Within PBE+D3(BJ), GeSiAs2Cl2 (C2) (+0.75% biaxial strain in the (001) plane) is found to have a longest distance from Cl to its first shell of neighbours of 2.093 Å and a strain normal to the (001) plane of -0.887 %. Within rev-vdW-DF2, CrAlO2Cl2 (Pmm2) (-1.5% uniaxial strain along [010]) is found to have a longest distance from Cl to its first shell of neighbours of 2.314 Å and a mean transverse strain of 0.360 %. BeBrCl (Ima2) (+2% uniaxial strain along [001]) was studied in r2SCAN+D3(BJ), where its longest distance from Cl to its first shell of neighbours equals 2.025 Å and its mean transverse strain equals -0.538 %.